DFT results

(001)-oriented NiCu surface [C2/m], 8.5 Å slab by EAM (force field) → surface energy 1.73 J/m²
(010)-oriented NbMoAl<sub>6</sub> surface [C2/m], 3.9 Å slab by SevenNet-0 (machine-learned potential) → surface energy 1.66 J/m²
(11-20)-oriented TiCoSi<sub>4</sub> surface [R-3m], 9.0 Å slab by SevenNet-l3i5 (machine-learned potential) → surface energy 1.53 J/m²
Pd4Te [P-421c], (110) surface, 15.2 Å film by PET-OMat-S (machine-learned potential) → surface energy 0.52 J/m²
(001)-oriented Zr<sub>2</sub>CuGe<sub>4</sub> surface [Cmcm], 7.5 Å slab by PET-OMat-S (machine-learned potential) → surface energy 1.36 J/m²
Zr2Ni7 [C2/m], (001) surface, 6.0 Å film by PET-OMat-S (machine-learned potential) → surface energy 2.16 J/m²
(11-20)-oriented RbZnP surface [P-6m2], 8.1 Å slab by HISS+SOC (remark: doubtful: it includes the strain energy of another functional's geometry) → surface energy 0.45 J/m²
(110)-oriented Ti<sub>2</sub>MoAu surface [Fm-3m], 11.1 Å slab by HSE (remark: doubtful: it includes the strain energy of another functional's geometry) → surface energy 2.14 J/m²